Computed values

gas-phase dissociative ionization e⁻ + BF3(SMe2) → BF2(SMe2)⁺ + F + 2 e⁻ | PBE0-D3(BJ)//ωB97X-D3(BJ) (remark: not checked against measurements) | thermochemical threshold at 0 K 12.28 eV
methylated a-SiO2 representing SiOCH, with surface densities of 2.8 nm⁻² for Si-CH3 and 1.4 nm⁻² for OH, reaction [C4H10O3Si]H* + Ru(EtCp)2 → [C4H10O3Si]Ru(EtCp)* + EtCpH (Ru(EtCp)2 = bis(ethylcyclopentadienyl)ruthenium) at a full inhibitor layer of butyltrihydroxysilane (bound by Si(nBu)(OH)3 → SiC4H11O3* + H*; 2.8 per nm²), less one molecule per cell,, 1.45 nm² cell | HSE06-D3(BJ)//r²SCAN+rVV10 (remark: not checked against measurements; one patch of a glass that a learned potential made; the slab may have a lower form) | energy change of reaction from isolated reactants to adsorbed products 0.64 eV
CuCl2(001), ligand transfer Cl* + HCOOH → HCOO* + HCl, which hands HCOO to a top Cu atom (originally bonded to 4 Cl), 1.67 nm² cell | transition-state theory on r²SCAN+rVV10 (remark: this method missed its lab check on barriers; a lower magnetic state may exist; the saddle may be that of another motion) | log10 of the reaction rate per free site (s⁻¹) from the gas at 1 Torr and 150 °C -19.3 | log10 of the reaction rate per free site (s⁻¹) from the gas at 1 Torr and 250 °C -15.3 | log10 of the reaction rate per free site (s⁻¹) from the gas at 1 Torr and 350 °C -12.6 | base-10 logarithm of the forward rate constant in s⁻¹ at 150 °C, with the adsorbed state as the initial state -11.5 | base-10 logarithm of the forward rate constant in s⁻¹ at 250 °C, with the adsorbed state as the initial state -7.2 | base-10 logarithm of the forward rate constant in s⁻¹ at 350 °C, with the adsorbed state as the initial state -4.2
gas-phase reaction Fe(CO)4(OH2) → Fe(CO)4 + H2O | PBE0-D3(BJ) (remark: this method missed its lab check; a ground state's spin is unsure) | bond dissociation enthalpy, ΔH_298 31.3 kJ/mol | reaction entropy at 298 K and 1 bar 154 J/(mol K)
cadmoselite (CdSe), hydrogen interstitial (H_i) | HSE06 + a hydrogenic model with r²SCAN's band mass (remark: spin-orbit coupling matters here, and is left out) | transition level ε(+/0) measured from the VBM 1.57 eV | transition level ε(+/0) measured down from the CBM 0.02 eV
gas-phase reaction SiH2Cl2 → SiH2Cl + Cl | a collision-limit estimate on CCSD(T)//PBE0-D3(BJ) with Lindemann falloff (remark: not checked against measurements) | log10 of the upper limit to the rate constant in s⁻¹ at 300 °C in 100 Pa of N2 -26.3
amorphous InGaZnO4 (cooled at 270 K/ps), O atom (bonded to 2 In, 1 Ga and 1 Zn; to 1 In, 1 Ga and 1 Zn without the defect; 2.95 Å from the defect) at an O vacancy holding one H (charge +1; as H on metal; the missing O was bonded to 1 In and 2 Ga; nearest metals Ga at 1.8 Å, Ga at 2.0 Å, In at 2.5 Å, In at 3.2 Å and Zn at 3.2 Å) | LAK on r²SCAN geometries (remark: such values missed their lab check; a learned potential made the glass; includes a lasting rearrangement of the glass) | oxygen-17 quadrupolar coupling C_Q 3.38 MHz
P→Ir substitution (P in place of Ir) at the Σ3 (111)[1-10] symmetric tilt GB in CsCl-structure IrAl, substituting on the most compressed Ir site, one solute atom per 0.62 nm² | DFT (r2SCAN) (remark: not checked against measurements; the solute relaxes over 1 Å off that site) | solute segregation energy, referenced to a substitutional site in bulk IrAl (negative values favour segregation) -1.09 eV
one N2 molecule on free-standing monolayer 1H-MoS2 with one S vacancy in the upper face | r²SCAN+rVV10 (remark: r2SCAN+rVV10 missed its lab check on the few such cases measured; one such state, which may not be the lowest) | energy relative to the free gas (chemisorbed) 0.167 eV
aqueous [PdCl(H2O)3]⁺ ion, square planar, singlet | B3LYP-D4/C-PCM with no outer waters | length of the Pd–Cl bond 2.281 angstrom | r_min(Pd–O_water) 2.046 angstrom | longest Pd–OH2 bond length 2.102 angstrom
(0001) face of ruthenium with 25% of its hcp hollows filled by oxygen in a 2×2 superstructure, C atom (bonded to 3 H and Si; C-Si 1.90 Å) of intact adsorbed SiMe4, coverage 0.99 per nm² | r²SCAN ΔSCF on r²SCAN+rVV10 geometries (remark: its lab check passed, but had no case like this) | E_B(C 1s) (E_F = 0, calibrated to one experimental line) 283.46 eV
the transition state of the gas-phase protolysis SiHCl3 + N2H4 → SiCl3NHNH2 + H2, singlet path | ωB97X-D3(BJ) | length of the forming H–H bond 1.06 angstrom | forming H···H Mayer bond order 0.42
adsorbate-free Rh (111) facet, surface Rh atom (bonded to H and 9 Rh, and to C of the adsorbate; level with the adsorbate-free surface's top heavy atom; one of 2 alike) beside reacted SiMe3(NHSiMe3) (split into C4H13NSi2 (on Rh) and 2 × CH3 (on Rh)), coverage 1.01 per nm² | r²SCAN+rVV10 (remark: other products may be lower) | Rh–H bond length 1.82 angstrom | minimum Rh–Rh bond length 2.62 angstrom | longest Rh-Rh bond distance 2.76 angstrom | substrate–adsorbate bond distance d(Rh–C) 2.29 angstrom
ZrGe2 [Cmcm], r2SCAN structure, axes c < a < b | r²SCAN + spin-orbit coupling | ρλ along the a axis at constant λ 21.1 ×10⁻¹⁶ Ω m² | ρ₀λ product along b (constant mean free path approximation) 57.1 ×10⁻¹⁶ Ω m² | ρλ along the c axis at constant λ 18.7 ×10⁻¹⁶ Ω m² | ρ_0λ from the directionally averaged conductivity in the constant-mean-free-path approximation 25.3 ×10⁻¹⁶ Ω m²
YCuPb [P63mc], r2SCAN structure | LAK | average Fermi velocity 5.90 ×10⁵ m/s
the gas-phase reaction SnI4 + NH3 → SnI3(NH2) + HI | transition-state theory on PBE0-D3(BJ)//ωB97M-V (remark: not checked against measurements; the saddle lies below the separated products; the barrier from the reactants' complex may be much higher) | log10 of the pseudo-first-order rate coefficient (s⁻¹) at 200 °C under 100 Pa of the co-reactant -5.2 | log10 of the pseudo-first-order rate coefficient (s⁻¹) at 300 °C under 100 Pa of the co-reactant -3.7 | log10 of the pseudo-first-order rate coefficient (s⁻¹) at 400 °C under 100 Pa of the co-reactant -2.6
monoclinic (P21/c) HfO2 with Gd on 6.25% of the cation sites and compensating vacancies on 1.56% of the O sites, clamped to the polar phase's (001) plane at +1% biaxial strain, in its own lowest orientation, one quasi-random Hf30Gd2O63 cell | DFT (r2SCAN) (remark: not checked against measurements) | direction-averaged clamped-strain static permittivity 18.1 | out-of-plane static permittivity at fixed strain, long axis along the film normal and twofold axis in plane 15.5 | tr(ε_∞)/3 4.51 | ε_min^S (static, smallest principal value) 15.1 | intermediate principal value of the clamped static dielectric tensor 19.4 | highest principal static relative permittivity at constant strain 19.9
LiBaGe2 [Pnma], r2SCAN structure, axes b < a < c | DFT (PBEsol) | G/A (ballistic) across (001) 0.0759 ×10¹⁵ S/m² | G/A (ballistic) across (100) 0.278 ×10¹⁵ S/m² | G/A (ballistic) across (010) 0.244 ×10¹⁵ S/m² | G/A (ballistic) across (110) 0.241 ×10¹⁵ S/m² | G/A (ballistic) across (101) 0.237 ×10¹⁵ S/m² | G/A (ballistic) across (011) 0.229 ×10¹⁵ S/m²
H_i in a-In-Ga-O (In:Ga = 1:2), 180-atom sample no. 7, Fermi level at the conduction band minimum, against ½H2 | HISS (remark: a learned potential made the glass; not checked against measurements) | formation energy of the most favorable site in the +1 charge state -0.64 eV | energy of formation at the most favourable site (charge -1, only the hydride included at -1) 0.24 eV | formation energy at the energetically preferred site for a hydroxyl beside a pair of trapped electrons, net charge -1 -0.03 eV
AlN(10-10), with one NH2 on each top Al and one H on each top N, reaction N-AlEt2* + N2H4 → N-AlEt(NHNH2)* + C2H6 (co-reactant's ligand exchange; following N-H* + AlEt3 → N-AlEt2* + C2H6; the grafted Al is bonded to one N and one NH2 of the surface), 0.93 nm² cell | transition-state theory on ωB97M-V//r²SCAN+rVV10 (remark: r2SCAN+rVV10 missed its lab check on barriers) | base-10 logarithm of the rate constant (s⁻¹) at 100 °C, with the adsorbed state as the initial state -8.4 | base-10 logarithm of the rate constant (s⁻¹) at 200 °C, with the adsorbed state as the initial state -4.0 | base-10 logarithm of the rate constant (s⁻¹) at 300 °C, with the adsorbed state as the initial state -1.1 | base-10 logarithm of the rate constant (s⁻¹) at 400 °C, with the adsorbed state as the initial state 0.9
amorphous oxide with a metal composition of In:Ga:Zn = 4:1:1, O atom (neighbours Ga at 1.88 Å (which has 4 O), In at 2.22 Å (6 O), Zn at 2.28 Å (5 O), In at 2.35 Å (6 O)), defect-free, quenched sample 3, 1 eV broadening, energy scale calibrated to ZnO's measured peak | r²SCAN with a full core hole (remark: such values missed their lab check; a learned potential made the glass) | photon energy at which the O K-edge absorption cross section first reaches 0.25 Mb 531.77 eV | centroid energy of the O K-edge absorption spectrum between 528 and 548 eV 537.84 eV | O K-edge XAS peak position (1st of 3 peaks) 533.9 eV | O K-edge NEXAFS peak energy (2nd peak out of 3) 537.0 eV | photon energy at the 3rd of 3 O K-edge absorption maxima 542.3 eV
fcc Ir(111) with a C coverage of 7.8 atoms/nm², randomly deposited and annealed, mean of 2 samples, 102 Å² surface cell | PBEsol + Boltzmann transport (remark: the same calculation in r2SCAN missed its lab check) | 1 − p, with p the Fuchs specularity parameter (0 for specular reflection) 0.831 | (ρ − ρ_bulk)·d per surface of a thick film 4.88 μΩ cm nm
Si-terminated C40 TaSi2(10-11) with a flat, clean surface, cut with its top layer 0.67 Å above the next (Si) layer, primitive surface cell | PBEsol + spin-orbit coupling + Boltzmann transport (remark: the same calculation in r2SCAN missed its lab check on pure metals; a lower electronic state was found but not used) | 1 − p, with p the Fuchs specularity parameter (0 for specular reflection) 0.529 | direction-averaged (ρ − ρ_bulk)·d per surface of a thick film 21.37 μΩ cm nm | surface-scattering contribution to the resistivity–thickness product per surface, thick-film limit, current along [1-210] 15.41 μΩ cm nm | surface-scattering contribution to the resistivity–thickness product per surface, thick-film limit, current along [10-1-2] 27.33 μΩ cm nm | diffuse scattering fraction 1 - p before relaxation (0 for specular scattering) 0.556 | thickness-normalised excess resistivity Δρ·d for one surface of a thick film, 100% diffuse scattering 40.36 μΩ cm nm
Si(100)-(2×1):H with one H on each dimer atom, etch step (*Ge)2(*SiH)SiF + HF(g) + H2O(g) → (*Ge)2SiF2 + *SiH2 + H2O(g) (HF breaking the Si-Si dimer bond, with H2O as the proton's relay; Ge in place of two of the site's Si neighbours), 1.18 nm² cell | transition-state theory on rev-vdW-DF2//r²SCAN+rVV10 (remark: r2SCAN+rVV10 missed its lab check on barriers) | base-10 logarithm of the forward rate constant in s⁻¹ at 25 °C, with the adsorbed state as the initial state -5.5 | base-10 logarithm of the forward rate constant in s⁻¹ at 250 °C, with the adsorbed state as the initial state 1.6 | base-10 logarithm of the forward rate constant in s⁻¹ at 600 °C, with the adsorbed state as the initial state 5.3
sapphire (Al2O3), antimony on the aluminum site (Sb_Al), charge -3, spin 1/2, about C1 symmetry, nucleus: O with 3 Al at 1.80 to 1.86 Å and 1 Sb at 2.12 Å, 2.12 Å from the atom with the most spin | r²SCAN on HSE06 geometries (remark: this charge is never the stable one; in a test radical the isotropic part was over 25% off the all-electron value) | ¹⁷O A_iso -69.0 MHz | ¹⁷O anisotropic hfi parameter (A∥ − a)/2 -11.2 MHz
gaseous SiH(OMe), name: hydrido(methoxo)silicon | ωB97X-D3(BJ) | zero-point energy E_ZP 1.351 eV | smallest harmonic wavenumber 136 1/cm | highest vibrational frequency in the harmonic approximation 3139 1/cm
adsorbate-free W (110) facet, surface W atom (bonded to 10 W, and to Cl of the adsorbate; level with the adsorbate-free surface's top heavy atom; one of 4 alike) beside reacted TiCl4 (split into Cl2Ti (on W) and 2 × Cl (on W)), coverage 0.88 per nm² | r²SCAN ΔSCF on r²SCAN+rVV10 geometries (remark: its lab check passed, but had no case like this; other products may be lower) | E_B(W 4f7/2) (E_F = 0, calibrated to one experimental line) 31.20 eV | ΔBE(W 4f7/2) vs. the substrate peak -0.19 eV | initial-state contribution to the W 4f7/2 core-level shift relative to the substrate peak -0.03 eV | ΔBE_final(W 4f7/2) vs. substrate peak -0.16 eV
amorphous oxide with a metal composition of In:Ga:Zn = 1:3:6, O atom (neighbours Zn at 1.90 Å (which has 4 O), Zn at 1.91 Å (4 O), In at 2.00 Å (4 O); 3.73 Å from the defect) at an O vacancy (charge +2; the missing O was bonded to 1 Ga and 2 Zn; nearest metals Ga at 1.8 Å, Zn at 2.6 Å, Zn at 3.0 Å, Zn at 3.3 Å and Zn at 3.5 Å) | LAK ΔSCF on r²SCAN geometries (remark: not checked against measurements; a learned potential made the glass; includes a lasting rearrangement of the glass; without the cell's charged background, about 0.2 eV higher per unit of positive charge) | O 1s core-level shift (CLS) from the mean O binding energy in the pristine film -0.54 eV
rearranged form of bare β-Si3N4(0001), after replacing 2 N by 3 O at 5.3 places per nm², 1.50 nm² cell | HSE06//r²SCAN+rVV10 (remark: a rebuilt layer, which a real surface needn't reach; the slab may be too thin) | HOMO level of the slab's upper half relative to vacuum -7.94 eV | lowest unoccupied eigenvalue of the upper half of the slab, aligned to the vacuum level -2.92 eV
rutile TiO2 with 1 Ti replaced by Ge in a supercell of 16 formula units, stress-free | DFT (PBEsol) (remark: not checked against measurements) | ΔE relative to 0.937 TiO2 (rutile) + 0.063 GeO2 (rutile) 9.6 meV per formula unit
the aqueous cleavage of the Si-N bond of Si(CH3)(OH)2-NHSiH3 (a cluster model of SiCN) by acid hydrolysis with H3O⁺, 3 further explicit waters, etchant at 1 mol/L, associative path | ωB97M-V/C-PCM//B3LYP-D4 (remark: this method missed its lab check; ωB97M-V's Si-N barriers are far below those from measured etch rates) | Gibbs free energy of activation ΔG‡ at 25 °C for the greatest climb from the reactants or any previously reached minimum 38.9 kJ/mol | log10 k (Eyring, per bond, k in s⁻¹, 25 °C, 1 M etchant) 6.0
removal of NH2 from gaseous SiF(NH2)2 to leave SiF(NH2) | CCSD(T)//ωB97X-D3(BJ) (remark: not checked against measurements) | bond cleavage energy at 0 K 2.46 eV